Compound & Symmetry & Case & Theory & Remark & Result & expt. \\
\hline
2H-chromium diselenide & - & - & r²SCAN+rVV10 & - & vibrational free energy at 50 K 35 meV/atom; vibrational free energy at 100 K 31 meV/atom; vibrational free energy at 200 K 15 meV/atom; vibrational free energy at 298 K -13 meV/atom; vibrational free energy at 600 K -139 meV/atom; vibrational free energy at 1000 K -365 meV/atom & - \\
Sr2LaGaO5 & Fmmm & electrons & HSE06 + SOC & - & thermopower S with 1e+18 carriers/cm³ at 600 K -704 μV K⁻¹; thermopower S with 1e+19 carriers/cm³ at 600 K -506 μV K⁻¹; thermopower S with 1e+20 carriers/cm³ at 600 K -309 μV K⁻¹; thermopower S with 1e+21 carriers/cm³ at 600 K -117 μV K⁻¹ & - \\
tetragonal Be₂SeS & P4̄m2, tetragonal & 600 K & DFT (r2SCAN) & - & κ_L,a 39 W m⁻¹ K⁻¹; κ_ph ∥ b 39 W m⁻¹ K⁻¹; lattice thermal conductivity along the c axis 27 W m⁻¹ K⁻¹ & - \\
Na₄Ga₃Ge₃O₁₂I sodalite & - & - & DFT (r2SCAN) & - & one-dimensional rms displacement of Na atoms at 0 K 0.069 Å; one-dimensional rms displacement of Ga atoms at 0 K 0.040 Å; one-dimensional rms displacement of Ge atoms at 0 K 0.038 Å; one-dimensional rms displacement of O atoms at 0 K 0.063 Å; one-dimensional rms displacement of I atoms at 0 K 0.055 Å & - \\
monoclinic Fe₂SeS₃ & Pm, monoclinic & - & DFT (r2SCAN) & signs depend on the cell's orientation & piezoelectric constant e11 -0.09 C/m2; piezoelectric constant e12 -0.15 C/m2; piezoelectric constant e13 -0.05 C/m2; piezoelectric constant e15 0.04 C/m2; piezoelectric constant e24 0.05 C/m2; piezoelectric constant e26 -0.05 C/m2 & - \\
Ca3AsBr3 & Pm-3m & - & r²SCAN+rVV10 & - & one-dimensional rms displacement of Ca atoms at 298 K 0.104 Å; one-dimensional rms displacement of As atoms at 298 K 0.089 Å; one-dimensional rms displacement of Br atoms at 298 K 0.169 Å & - \\
hexagonal LuTa₇O₁₉ & P6̄c2, hexagonal & 300 K & DFT (r2SCAN) & - & heat-carrier mean free path (median) 3.9 nm; median group velocity of heat-carrying phonons 2.5 km/s; median τ_ph (heat carriers) 1.8 ps & - \\
monoclinic RbLi₂Ga₂(BO₃)₃ & P2/c, monoclinic & - & DFT (r2SCAN) & - & highest polar longitudinal optical phonon frequency 1448 cm^-1 & - \\
orthorhombic InAlN₂ & Pmc2₁, orthorhombic & 300 K & DFT (r2SCAN) & - & upper cut-off frequency enclosing 50% of the integrated spectral thermal conductivity κ(ω) 77 cm^-1; upper cut-off frequency enclosing 90% of the integrated spectral thermal conductivity κ(ω) 232 cm^-1 & - \\
fcc metallic silver & - & - & DFT (r2SCAN) & - & Drude plasma frequency 9.3 eV; ⟨v_F²⟩^(1/2) 1.49 ×10⁶ m/s; Fermi-level density of states g(E_F) summed over spin 0.26 per eV per atom; electron-phonon coupling parameter λ_ep 0.14; electron-phonon coupling parameter for transport 0.13; median phonon energy weighted by α_tr²F(ω)/ω 12 meV & plasma energy 9.2 eV (Drude fit with constant interband permittivity), electron–phonon coupling constant 0.1 (empirical, from tunnelling, Tc and specific heat) \\
rhombohedral MgZnTeSe & R3m, rhombohedral & - & r²SCAN+rVV10 and r²SCAN & - & second-order elastic constant C11 86.3 GPa; second-order elastic constant C12 38.3 GPa; second-order elastic constant C13 30.8 GPa; second-order elastic constant C33 85.0 GPa; second-order elastic constant C44 15.8 GPa; second-order elastic constant C14 -7.0 GPa & - \\
graphite (carbon) & P6₃/mmc, hexagonal & - & r²SCAN+rVV10 & - & ∂P_a/∂T at constant strain at 300 K -1.7 MPa/K; thermal pressure slope ∂P_th/∂T along b at 300 K -1.7 MPa/K; thermal pressure slope ∂P_th/∂T along c at 300 K 0.96 MPa/K & - \\
monoclinic BaCu(SeO₃)₂ & P2₁/c, monoclinic & - & hybrid DFT (HSE06) & - & electronic dielectric constant 3.27; refractive index 1.81; birefringence 0.045; optical reflectivity at photon energies below E_g 0.083; electronic part of the polarisability (α_el) 16.1 Å³ per formula unit & - \\
rhombohedral AgTaWO₆ & R3, rhombohedral & 600 K & DFT (r2SCAN) & - & κ_lat 2.7 W m⁻¹ K⁻¹; isotopically pure lattice thermal conductivity 2.7 W m⁻¹ K⁻¹; lattice thermal conductivity κ_L for 100 nm grains 2.6 W m⁻¹ K⁻¹; phonon thermal diffusivity D_ph 0.91 mm²/s; volumetric heat capacity at constant volume 2.98 MJ/(m³ K); C_v-weighted anharmonic phonon linewidth as % of frequency 6.6 & - \\
MoB3 & R-3m & - & DFT (r2SCAN) & - & energy below which phonons contribute half of the electrical resistivity at 77 K 28 meV & - \\
orthorhombic KAuS & Cmcm, orthorhombic & - & r²SCAN+rVV10 and r²SCAN & - & strongest infrared line wavenumber 316 cm^-1; highest infrared intensity among the vibrational modes 105 km/mol; sum of IR intensities 332 km/mol; highest polar longitudinal optical phonon frequency 349 cm^-1 & - \\
rhombohedral sodium metagallate & R3̄m, rhombohedral & - & DFT (r2SCAN) & - & ε(0) 10 & - \\
CuMnTeS & R3m & at 300 K & DFT (r2SCAN) & - & frequency at which the normalised accumulated lattice thermal conductivity for 100 nm crystallites reaches 50% 45 cm^-1; frequency at which the normalised accumulated lattice thermal conductivity for 100 nm crystallites reaches 90% 101 cm^-1 & - \\
monoclinic Mg₂Te₃O₈ & C2/c, monoclinic & free carriers (electrons) & r²SCAN + SOC & - & thermopower S with 1e+18 carriers/cm³ at 300 K -632 μV K⁻¹; thermopower S with 1e+19 carriers/cm³ at 300 K -435 μV K⁻¹; thermopower S with 1e+20 carriers/cm³ at 300 K -249 μV K⁻¹; thermopower S with 1e+21 carriers/cm³ at 300 K -109 μV K⁻¹ & - \\
tetragonal ZrCuGeAs & P4/nmm, tetragonal & - & DFT (r2SCAN) & - & one-dimensional rms displacement of Zr atoms at 298 K 0.064 Å; one-dimensional rms displacement of Cu atoms at 298 K 0.093 Å; one-dimensional rms displacement of Ge atoms at 298 K 0.069 Å; one-dimensional rms displacement of As atoms at 298 K 0.069 Å & - \\
Sr2FeCrAsO3 & P4/nmm & at 300 K & DFT (r2SCAN) & - & κ_L along a in a single 100 nm grain 4.8 W m⁻¹ K⁻¹; intragrain lattice thermal conductivity along b for a grain size of 100 nm 4.8 W m⁻¹ K⁻¹; c-axis κ_ph within one 100 nm crystallite 1.6 W m⁻¹ K⁻¹ & - \\
monoclinic CoSi₃P₃ & P2₁, monoclinic & - & r²SCAN + SOC & The undoped crystal's own electrons and holes change the coefficient by 10 μV/K or more up to 10¹⁸ per cm³ at 900 K, and the second set's often at heavier doping and lower temperature too. Those values hang on the gap, and on giving electrons and holes the same relaxation time. r2SCAN usually makes a gap too narrow. HSE06 gives these bands a gap of 1.87 eV & ratio of electrical conductivity to relaxation time at 900 K without doping 0.0023 ×10¹⁸ per Ω m s & - \\
double perovskite Gd₂ZnTiO₆ & - & 300 K & DFT (r2SCAN) & - & 3rd-order/2nd-order force ratio in percent for thermal displacements with classical statistics 15; percentage share of four-phonon interactions in the scattering of heat-conducting phonons 8; 100 × κ_C/(κ_P + κ_C) 14 & - \\
monoclinic chromium antimony triselenide & P2₁/m, monoclinic & 300 K & r²SCAN+rVV10 & - & median phonon group velocity (heat-carrying modes, minimum-κ direction) 1.3 km/s; median phonon lifetime (heat-carrying modes, minimum-κ direction) 110 ps & - \\